Calculated properties

rhombohedral Ba2GaPt (R3m), (11-20) face, 4.5 Å film | DFT (PBEsol) | density of states within about 0.2 eV of the Fermi energy 0.697 states/eV per atom
hexagonal Au2GaMg3Y3 (P-62m) | r2SCAN+SOC (remark: doubtful) | density of states within about 0.2 eV of the Fermi energy 0.569 states/eV per atom
monoclinic Fe5Ga (C2/m) | r2SCAN+SOC | density of states within about 0.2 eV of the Fermi energy 0.478 states/eV per atom | maximum spin magnetic moment on a single atom 2.673 Bohr magnetons | largest single-atom μ_orb (magnitude) 0.044 Bohr magnetons
TiAu4 (I4/m), (101) surface, 6.7 Å film | r2SCAN meta-GGA | density of states within about 0.2 eV of the Fermi energy 0.667 states/eV per atom
tetragonal In2MgSc3 (P4/mmm) | r2SCAN meta-GGA | density of states within about 0.2 eV of the Fermi energy 0.682 states/eV per atom
In4Ti5, thin film exposing the (110) face, about 7 Å thick | HSE06 hybrid DFT | density of states within about 0.2 eV of the Fermi energy 0.685 states/eV per atom
cubic Al2NiPt (Fm-3m) | DFT (PBEsol) | density of states within about 0.2 eV of the Fermi energy 0.389 states/eV per atom | mean magnitude of the group velocity on the Fermi surface 7.933 10⁵ m/s | polycrystalline shear modulus in the Voigt-Reuss-Hill approximation 47.93 GPa | modulus of elasticity (Hill average) 132.5 GPa | C11 206.2 GPa | C12 178.1 GPa
tetragonal CuNiV2 (P4/mmm) | HSE06 hybrid DFT | density of states within about 0.2 eV of the Fermi energy 0.564 states/eV per atom | mean magnitude of the group velocity on the Fermi surface 4.697 10⁵ m/s
trigonal Co2Ga3Ni (P-3m1), (10-10) face, 3.5 Å film | DFT (PBEsol) | density of states within about 0.2 eV of the Fermi energy 0.885 states/eV per atom | degree of spin polarisation around E_F -37.33 % | maximum spin magnetic moment on a single atom 1.500 Bohr magnetons
rhombohedral Al4Co3 (R-3m), (10-11) face, 3.4 Å film | DFT (PBEsol) | density of states within about 0.2 eV of the Fermi energy 0.883 states/eV per atom | degree of spin polarisation around E_F -38.01 % | maximum spin magnetic moment on a single atom 0.777 Bohr magnetons
hexagonal B6ScV2 (P6/mmm) | r2SCAN meta-GGA | density of states within about 0.2 eV of the Fermi energy 0.297 states/eV per atom
tetragonal Ag2Sn (I4/mmm), (100) face, 7.3 Å film | HSE06 hybrid DFT | density of states within about 0.2 eV of the Fermi energy 0.347 states/eV per atom
monoclinic CuP4 (P2_1/c) | HSE06 hybrid DFT | density of states within about 0.2 eV of the Fermi energy 0.238 states/eV per atom
tetragonal As2Co4Hf (P4_2/mnm), (100) face, 7.0 Å film | HSE06 hybrid DFT | density of states within about 0.2 eV of the Fermi energy 0.143 states/eV per atom | degree of spin polarisation around E_F 85.33 % | maximum spin magnetic moment on a single atom 2.046 Bohr magnetons
tetragonal CrIr5 (P4/mmm) | r2SCAN meta-GGA | density of states within about 0.2 eV of the Fermi energy 0.878 states/eV per atom
tetragonal FeIrLaSi2 (I-4m2), (100) face, 10.2 Å film | HSE06 hybrid DFT | density of states within about 0.2 eV of the Fermi energy 0.303 states/eV per atom | degree of spin polarisation around E_F 30.69 % | maximum spin magnetic moment on a single atom 2.856 Bohr magnetons
Hf3Zr2N4 (C2/m), (110) surface, 6.0 Å film | r2SCAN meta-GGA | density of states within about 0.2 eV of the Fermi energy 0.495 states/eV per atom
PuTe (Fm-3m) | r2SCAN meta-GGA | density of states within about 0.2 eV of the Fermi energy 3.837 states/eV per atom | mean magnitude of the group velocity on the Fermi surface 0.624 10⁵ m/s | degree of spin polarisation around E_F 95.53 % | maximum spin magnetic moment on a single atom 5.585 Bohr magnetons
monoclinic AsPd2Te (P2_1/c), (010) face, 9.7 Å film | DFT (PBEsol) | density of states within about 0.2 eV of the Fermi energy 0.568 states/eV per atom
orthorhombic AgAl4Co2Ni (Cmmm) | DFT-LDA | density of states within about 0.2 eV of the Fermi energy 0.497 states/eV per atom
Ta4Nb5 (I4/mmm) | SOGGA | density of states within about 0.2 eV of the Fermi energy 1.430 states/eV per atom
Ta2CSb2 (R-3m), sheet, 1 layer | r2SCAN+D3(BJ) | density of states within about 0.2 eV of the Fermi energy 0.412 states/eV per atom
orthorhombic CaCu2Ga4Y (Amm2), (110) face, 8.9 Å film | vdW-DF3-opt1 (remark: doubtful) | density of states within about 0.2 eV of the Fermi energy 0.414 states/eV per atom
tetragonal Ba4LaMg5 (P4/mmm), (110) face, 5.9 Å film | DFT (PBEsol) (remark: doubtful) | density of states within about 0.2 eV of the Fermi energy 1.246 states/eV per atom